compound	symmetry	system	functional	remark	result	experimental value
HfSSe	C2/m, No. 12	2D form, 3-layer stack	PBE+D3(BJ)	-	CBM depth below vacuum 5.13 eV	-
ordered Ga0.5Al0.5Sb	Cm, No. 8	-	MACE-MPA-0 (machine-learned potential)	without LO-TO splitting	maximum zone-center phonon frequency (no LO-TO splitting) 201 cm^-1	-
4H-Cu	-	(10-10) surface, film 6.7 angstroms in thickness	GGA-PBE	-	vacuum work function 4.64 eV	Cu (Fm-3m): work function = 4.5 eV (approximate)
rhombohedral CsGeBr3	-	(11-20) surface, film 12.0 angstroms in thickness	PBE+D3	-	ionization potential 5.71 eV	-
2H epsilon-GaSe	-	neutral selenium monovacancy (site 1 of 2), supercell of 32 atoms, under gallium-rich conditions	PBE+D3	doubtful: it includes the strain energy of another functional's geometry	ΔE_f 1.69 eV	-
ordered In0.2Ga0.8As	R3m, No. 160	(11-20) surface, film 6.1 angstroms in thickness	r²SCAN	-	ionization potential 5.20 eV	-
WMo	P4/mmm	neutral Mo-on-W antisite, under +0.75% of biaxial strain in the (001) plane, 32-atom cell, W-rich	LDA	doubtful: it includes the strain energy of another functional's geometry	ΔE_f -0.02 eV	-
ordered Sn0.5Ge0.5Sb2Te4	-	2D form	GGA-PBE	-	ionization potential 4.61 eV	-
Ni2AuSn intermetallic	-	(110) slab, ~9 Å thick, outermost Sn replaced by Bi	GGA-PBE	-	density of states N(E) averaged over approximately E_F ± 0.2 eV 0.622 states/eV per atom	-
ilmenite-type CoTiO3	-	-	r²SCAN	-	density ρ 5.044 g/cm³; mean nearest-neighbor separation 1.905 Å; a 5.051 Å; cell length c 13.84 Å; average distance between Co and its 6 nearest neighbours 2.095 Å	density = 5 g/cm³ (rhombohedral, 298 K), a = 5.066, c = 13.918 Å (ilmenite type, 298 K, X-ray diffraction)
alpha-Li3N	-	(10-10) surface, film 12.5 angstroms in thickness	GGA-PBEsol	-	ionization potential 2.82 eV	-
B3 AlAs	-	(110) surface, film 6.1 angstroms in thickness	HSE06@PBE	-	theoretical minimum direct energy gap 1.252 eV	bulk AlAs (F-43m): smallest direct gap = 3.13 eV